Simulation summary

Calculations on CaSrNF (R3m) with DFT-PBEsol yield a Hill shear modulus of 36.56 GPa, a modulus of elasticity (Hill average) of 92.36 GPa, a second-order elastic constant C11 of 136.2 GPa, a second-order elastic constant C12 of 40.99 GPa and a second-order elastic constant C13 of 34.20 GPa.
Calculations on a neutral tantalum-on-rhodium antisite in Rh2V5Ta (P-4m2) (calculated in a cell of 32 atoms) with DFT-r2SCAN yield an average outward movement of the atoms coordinating the defect site of 0.025 Å and a largest atomic shift in the host crystal of 0.047 Å.
With optB88-vdW, we obtain for Al5InAs3Sb3 (P3m1) a calculated largest gap near EF of 0.465 eV and a calculated energy of the lowest unoccupied state relative to the highest occupied state of 0.465 eV.
With DFT-HSE06, we obtain for the (110) surface of Nb2Rh3Zn (P4/mmm) (6.1 Å film) a DOS near EF (about ±0.2 eV) of 0.595 states/eV per atom.